Simulation summary

Q: What does HSE06 hybrid DFT give for the (100) face of tetragonal Au<sub>6</sub>AgIn<sub>2</sub> (P4<sub>2</sub>/mnm) (17.8 Å film)?
A: The near-Fermi-level density of states (DOS, window half-width ≈ 0.2 eV) is 0.266 states/eV per atom.

Q: What does GGA-PBEsol give for tetragonal Ir<sub>8</sub>Cu (I4/mmm)?
A: The cell volume per atom is 13.9 Å^3/atom.

Task: estimate the r2SCAN meta-GGA result for the (010) surface of Rb3Li2I5 (Immm) (12.2 Å film).
Answer: CBM depth below vacuum 1.59 eV

Q: What does HSEsol give for the (10-10) surface of ZrNi2Sn (P63/mmc) (7.3 Å film) (remark: doubtful: it includes the strain energy of another functional's geometry)?
A: The surface formation energy is 2.30 J/m2.

Q: What does GGA-PBEsol give for Sb substituting for Mo in TaWMoN3 (P3) (1 in 6)?
A: The substitution energy E<sub>sub</sub> is 3.56 eV.

Q: What does AM05 give for Nb3Au (Pm-3n)?
A: The near-Fermi-level density of states (DOS, window half-width ≈ 0.4 eV) is 1.188 states/eV per atom.

Q: What does r2SCAN meta-GGA give for a neutral Li vacancy in RbLiCrO4 (P31c) (42-atom cell)?
A: The M<sub>tot</sub> per cell is 1 μ_B and the largest local magnetic moment (spin contribution) is 0.071 μ_B.

Q: What does r2SCAN meta-GGA give for the (100) face of tetragonal CaRuCuSi<sub>2</sub> (I-4m2) (9.9 Å film)?
A: The nearest-neighbor distance averaged over all atoms is 2.474 Å, the film thickness (nucleus to nucleus) is 8.386 Å and the shortest nearest-neighbor distance is 2.297 Å.

Task: estimate the GGA-PBEsol result for tetragonal La<sub>3</sub>YSc<sub>4</sub>Pt<sub>8</sub> (I4/mmm).
Answer: formation energy -1.08 eV per atom

Q: What does GGA-PBEsol give for the (100) surface of HfTiS4 (P21) (17.4 Å film)?
A: The ionisation energy is 6.00 eV.

Task: estimate the GGA-PBEsol result for substitutional rhenium on the molybdenum site in trigonal Mo<sub>2</sub>Cr (P-3m1) (1 in 18).
Answer: substitution energy E<sub>sub</sub> -0.09 eV

Task: estimate the r2SCAN+D3(BJ)-ATM result for the (0001) face of rhombohedral Ba<sub>8</sub>Sr<sub>6</sub>Ir (R-3) (14.1 Å film).
Answer: surface formation energy 0.35 J/m2

Q: What does HSE06 hybrid DFT give for substitutional lead on the germanium site in tetragonal ordered Sn<sub>0.8</sub>Ge<sub>0.2</sub>Te (I4) (1 in 4)?
A: The calculated max. energy gap near E<sub>F</sub> is 0.910 eV and the calculated HOMO-LUMO energy gap ΔE<sub>HL</sub> is 0.910 eV.

Q: What does r2SCAN meta-GGA give for substitutional gallium on the zinc site (site 1 of 2) in tetragonal ordered Mg<sub>0.25</sub>Hg<sub>0.25</sub>Zn<sub>0.5</sub>Te (I-4) (1 in 8) (remark: doubtful)?
A: The M<sub>tot</sub> per cell is 0.250 μ_B and the largest local magnetic moment (spin contribution) is 0.049 μ_B.

Task: estimate the HSE06 hybrid DFT result for substitutional nickel on the germanium site in tetragonal tungsten digermanide (I4/mmm) (10% Ni).
Answer: near-Fermi-level density of states (DOS, window half-width ≈ 0.4 eV) 0.292 states/eV per atom

Q: What does DFT-LDA give for Mn3FeB2C2 (Pm)?
A: The total magnetic moment per atom is 0.76 μB per atom.